compound & functional & remark & result \\
\hline
film of Ni$_2$Si(100) [Pnma] on Lu$_2$Si$_2$O$_7$(110) [C2/m] & r2SCAN+rVV10 with HSE06 band edges & this method failed a lab check: a barrier's change between two metals on one substrate & electron Schottky barrier 2.35 eV; hole Schottky barrier 4.37 eV \\
amorphous Hf$_{0.8}$Al$_{0.2}$O$_{1.9}$/InP stack & r2SCAN with hybrid band edges & a learned potential made the glass; this method failed its lab check & conduction-band offset (Hf$_{0.8}$Al$_{0.2}$O$_{1.9}$ minus InP) 2.784 eV; valence-band offset (InP minus Hf$_{0.8}$Al$_{0.2}$O$_{1.9}$) 2.277 eV \\
film of TaN(100) [Fm-3m] on Ca$_4$As$_2$O(001) [I4/mmm] & r2SCAN+rVV10 with HSE06 band edges & this method failed a lab check: a barrier's change between two metals on one substrate & electron Schottky barrier 0.30 eV; hole Schottky barrier 1.56 eV \\
HfRu/Si(100) Schottky junction & r2SCAN with HSE06 band edges & this method failed its lab check & electron Schottky barrier 0.26 eV; hole Schottky barrier 0.86 eV \\
V$_3$Si/InGaAs$_2$(001) Schottky junction & r2SCAN with HSE06 band edges & this method failed a lab check: a barrier's change between two contacts on one III–V crystal; this method failed a lab check: a barrier's change between two nitrides or other such compounds on Si or Ge & electron Schottky barrier -0.01 eV; hole Schottky barrier 0.53 eV \\
Pd2Ge on ZnTe(001) & r2SCAN with HSE06 band edges & this method failed a lab check: a barrier's change between two contacts on one III–V crystal; this method failed a lab check: a barrier's change between two nitrides or other such compounds on Si or Ge & electron Schottky barrier 1.24 eV; hole Schottky barrier 0.72 eV \\
CuGa2 on AlGaN2(000-1) & r2SCAN with HSE06 band edges & this method failed its lab check & electron Schottky barrier 1.33 eV; hole Schottky barrier 2.85 eV \\
layered boron nitride-type BN(0001) with a Pd(111) overlayer & r2SCAN+rVV10 with HSE06 band edges & - & electron Schottky barrier 3.45 eV \\
P6/mmm TaB2(0001) on P63mc GaN(10-10) & r2SCAN+rVV10 with HSE06 band edges & this method failed a lab check: a barrier's change between two metals on one substrate & electron Schottky barrier 1.02 eV; hole Schottky barrier 2.18 eV \\
film of SrTl(111) [Pm-3m] on Ge$_2$As$_2$Te$_5$(0001) [P-3m1] & r2SCAN+rVV10 with HSE06 band edges & this method failed a lab check: a barrier's change between two metals on one substrate & electron Schottky barrier 0.09 eV; hole Schottky barrier 0.36 eV \\
Ta2Ni on 3C-SiC(001) & r2SCAN with HSE06 band edges & this method failed its lab check & electron Schottky barrier 0.46 eV; hole Schottky barrier 1.76 eV \\
Mo$_3$Si/Si(100) Schottky junction, with segregated Sb & r2SCAN with HSE06 band edges & this method failed its lab check & electron Schottky barrier 0.41 eV; hole Schottky barrier 0.71 eV \\
film of NbIr$_3$(111) [Pm-3m] on PtS(112) [P4$_2$/mmc] & r2SCAN+rVV10 with HSE06 band edges & this method failed a lab check: a barrier's change between two metals on one substrate & electron Schottky barrier 0.67 eV; hole Schottky barrier 0.89 eV \\
Hf$_2$Ga$_3$/c-BN(001) Schottky junction & r2SCAN with HSE06 band edges & this method failed its lab check & electron Schottky barrier 2.65 eV; hole Schottky barrier 3.14 eV \\
film of Hf$_3$Al$_3$C$_5$(0001) [P6$_3$/mmc] on PbO(100) [Pbcm] & r2SCAN+rVV10 with HSE06 band edges & this method failed a lab check: a barrier's change between two metals on one substrate & electron Schottky barrier 0.30 eV; hole Schottky barrier 2.60 eV \\
film of Ti(0001) [P6$_3$/mmc] on TiPtSn(110) [F-43m] & r2SCAN+rVV10 with HSE06 band edges & this method failed a lab check: a barrier's change between two metals on one substrate & electron Schottky barrier 0.70 eV; hole Schottky barrier 0.51 eV \\